First-principles data

Calculations on interstitial N next to interstitial N in 4H-SiC (P63mc) (4H polytype, charge 0, C1 symmetry, local vibrational mode: the 3rd highest of 5 found about its light atoms) with HSE06 at r2SCAN's lattice yield a wave number within the harmonic approximation of 1109 cm-1.

Calculations on the band of the Ge-H stretch of GeH bonded to three Ge (one mode per cell) at the reacting site after the step Si2H6(g) → Si2H5* + H* (at neighbouring atoms of two dimers in one row (bare Ge and bare Ge)) on clean Ge(001)-(2×1) surface (2.6 nm² cell) with DFT-PBEsol (remark: the product may have lower forms) yield a wave number (harmonic) of 1959 cm-1.

Calculations on the band of the antisymmetric Ge-H stretch of GeH3 bonded to Si (one mode per cell) at the reacting site after the step GeH4(g) → GeH3* + H* (at two bonded surface atoms (bare Si and bare Si)) on otherwise H-covered Si(110) (1.3 nm² cell) with r2SCAN+rVV10 (remark: the product may have lower forms) yield a wave number (harmonic) of 2128 cm-1, a band position with Morse anharmonic correction of 2050 cm-1 and a harmonic band position after H → D exchange of 1517 cm-1.

With PBEsol at r2SCAN's lattice, we obtain for F on O's site next to interstitial H in HfZrO4 (Pc) (polar orthorhombic phase, Hf and Zr in alternate (001) planes, charge 0, at a 3-fold site of O, C1 symmetry, local vibrational mode: the highest of 3) a harmonic wavenumber for a supercell of 96 lattice sites with single-k-point sampling of 1513 cm-1.

With PBEsol at r2SCAN's lattice, we obtain for a native silicon interstitial in α-quartz silica (charge +4, C1 symmetry, local vibrational mode: the only one found about its light atoms, mostly of atoms other than the defect's Si, in a phonon gap) (remark: its lab check passed, but had no case like this; further local modes may be missing) a wave number within the harmonic approximation of 905 cm-1.

Calculations on gaseous NiBr2 (name: nickel dibromide) with ωB97X-D3(BJ) yield a mode 1 harmonic frequency (4 modes sorted low to high) of 60 cm-1, a mode 2 harmonic frequency (4 modes sorted low to high) of 61 cm-1, a mode 3 harmonic frequency (4 modes sorted low to high) of 223 cm-1 and a mode 4 harmonic frequency (4 modes sorted low to high) of 421 cm-1.

Calculations on a hafnium-on-silicon substitution complexed with silicon on the nitrogen site in β-silicon nitride (charge +3, Cs symmetry, local vibrational mode: the highest of 3 found about its light atoms, mainly a stretch of N-Si) with PBEsol at r2SCAN's lattice (remark: further local modes may be missing; may lie within the host's longitudinal optical band) yield a wave number within the harmonic approximation of 1135 cm-1.

With r2SCAN+rVV10, we obtain for the band of the antisymmetric deformation of CH3 bonded to N (4 modes per cell) at the reacting site after the step O-H* + SiMe2(NMe2)2 → O-SiMe2(NMe2)* + HNMe2 on hydroxylated monoclinic HfO2(-111) slab carrying 2.3 bridging and 2.3 terminal OH groups per square nanometer (1.3 nm² cell) (remark: such values missed their lab check in r2SCAN+rVV10; the product may have lower forms) an intensity-weighted mean harmonic frequency of 1492 cm-1 and a harmonic band position after H → D exchange of 1074 cm-1.

Calculations on a fluorine-on-nitrogen substitution complexed with a fluorine-on-nitrogen substitution in wurtzite gallium nitride (P63mc) (charge +2, C1 symmetry, local vibrational mode: the highest of 2, in a phonon gap) with DFT-r2SCAN (remark: its lab check passed, but had no case like this) yield a wave number within the harmonic approximation of 379 cm-1.

With RPBE at r2SCAN's lattice, we obtain for a vacancy of O next to interstitial H in α-Al2O3 (R-3c) (charge -1, C1 symmetry, local vibrational mode: the highest of 3, mainly a stretch of Al-H) (remark: rough, as the stretch pulls hard on its neighbours) a wave number within the harmonic approximation of 2138 cm-1.

Calculations on nitrogen at an interstitial site in IGZO (P2/m) (Ga and Zn ordered in rows, charge +3, C1 symmetry, local vibrational mode: the 3rd highest of 3 found about its light atoms) with RPBE at r2SCAN's lattice (remark: its lab check passed, but had no case like this; further local modes may be missing) yield a wave number within the harmonic approximation of 846 cm-1.

With RPBE at r2SCAN's lattice, we obtain for hydrogen at an interstitial site in cubic yttrium oxide (charge +1, C1 symmetry, local vibrational mode: the 3rd highest of 3, a bend or wag of H across its bond to O) a wave number within the harmonic approximation of 841 cm-1.